{"compound": "C18H20N2O14S2", "space_group": "P-1", "method": "r2SCAN+rVV10 shifted to the HSE06 gap", "refractive index at 589 nm (at 14° from b)": 1.62, "refractive index at 589 nm (at 33° from a)": 1.85, "refractive index at 589 nm (at 31° from c)": 1.88}
{"compound": "Sr2Sn2Bi", "space_group": "Cmmm", "method": "r2SCAN+rVV10", "interband ε2 (0.5 eV)": 18, "interband ε2 (0.75 eV)": 16, "interband ε2 (1 eV)": 16, "interband ε2 (1.25 eV)": 13, "interband ε2 (1.5 eV)": 12, "interband ε2 (2 eV)": 17}
{"compound": "CsSbO2", "space_group": "C2/c", "method": "r2SCAN meta-GGA", "elastic constant (C44) [GPa]": 15.3, "elastic constant (C55) [GPa]": 29.2, "elastic constant (C66) [GPa]": 8.8, "elastic constant (C15) [GPa]": -1.9, "elastic constant (C25) [GPa]": 1.5, "elastic constant (C35) [GPa]": -14.1}
{"compound": "Rb2LiVS4", "space_group": "Fddd", "method": "r2SCAN+rVV10", "distance to the next valence band [eV]": 0.00}
{"compound": "LiLa2NbO6", "space_group": "P21/c", "method": "HSE06 hybrid DFT", "calculated band gap [eV]": 5.09}
{"compound": "Pd3Au2Ga8", "space_group": "Cmmm", "method": "r2SCAN meta-GGA", "unscreened plasma energy of free electrons [eV]": 5.74, "least unscreened plasma energy over polarisations [eV]": 5.13, "lowest plasmon [eV]": 14.12, "plasmonic quality −ε1/ε2 at 633 nm": 0.42, "sunlight absorbed by an opaque piece [%]": 29, "daylight through a 10 nm film [%]": 20}
{"compound": "CsNaUCl6", "space_group": "P-31c", "method": "r2SCAN+U", "electrons per atom (filled shells, Cs 5p)": 6.0, "band centre from the valence band top (filled shells, Cs 5p) [eV]": -7.08, "electrons per atom (filled shells, U 6d)": 2.1, "electrons per atom (filled shells, U 5f)": 2.7, "band centre from the valence band top (filled shells, U 5f) [eV]": -0.76, "electrons per atom (filled shells, Cl 3p)": 5.5}
{"compound": "NiH2F6", "space_group": "C2/c", "method": "r2SCAN+U shifted to the HSE06 gap", "refractive index at 589 nm (at 18° from c)": 1.36, "refractive index at 589 nm (along b)": 1.42, "refractive index at 589 nm (at 36° from a)": 1.49}